ordered Ba0.8Ca0.2O (I4/mmm, No. 139) (-1.6% isotropic strain within the (100) plane) was studied in DFT (PBE), where its lattice parameter c equals 27.07 Å, its mass density equals 5.448 g/cm3, its mean nearest-neighbor separation equals 2.552 Å, its minimum first-shell distance around Ba equals 2.539 Å, its longest Ba–X distance (X = first-shell neighbor) equals 3.001 Å and its (100) out-of-plane strain equals 1.147 %.
ordered ZrGe0.5Si0.5O4 (I-4, No. 82) (+1.6% uniaxial deformation along [100]) was studied in DFT (PBE), where its lattice parameter c equals 10.62 Å, its mass density equals 5.429 g/cm3, its mean nearest-neighbor separation equals 1.805 Å, its minimum first-shell distance around Si equals 1.675 Å, its longest Si–X distance (X = first-shell neighbor) equals 1.679 Å and its mean strain normal to the load axis equals -0.517 %.
Within DFT (PBEsol), β-Ge3N4 (P63/m) (+1.5% uniaxial strain along [1-100]) is found to have a lattice parameter c of 3.077 Å, a mass density of 5.228 g/cm3, a mean nearest-neighbor separation of 1.839 Å, a minimum first-shell distance around Ge of 1.837 Å, a longest Ge–X distance (X = first-shell neighbor) of 1.858 Å and a mean strain normal to the load axis of -0.449 %. Experiment gives unstrained Ge3N4 (phase not stated) a density of 5.25 g/cm³ (300 K). Experiment gives unstrained Ge3N4 (β, P63/m) a = 8.032, c = 3.078 Å.
Within PBE+D3(BJ), Zr3Se4Te2 (P-3m1, No. 164) (remark: doubtful) is found to have a lattice parameter c of 18.64 Å.